Computed values

| Compound | Case | Theory | Remark | Piezoelectric charge constant d33 [pm/V] | Piezoelectric charge constant d31 [pm/V] | Piezoelectric charge constant d32 [pm/V] | Piezoelectric charge constant d15 [pm/V] | Piezoelectric charge constant d24 [pm/V] | Effective piezoelectric coefficient d33,f of a clamped film along c [pm/V] |
|---|---|---|---|---|---|---|---|---|---|
| Si-doped, O-deficient polar orthorhombic Pca2_1 ZrO₂ with Si on 6.25% of cation sites and uncompensated vacancies on 3.12% of O sites | fully relaxed (zero stress), one Zr₃₀Si₂O₆₂ SQS realization, single ferroelectric domain, Voigt axes 1 ∥ long lattice vector and 3 ∥ P counted from fluorite | HSE06 | not checked against measurements | -2.0 | -4.4 | -1.3 | -4.7 | 7.8 | -3.45 |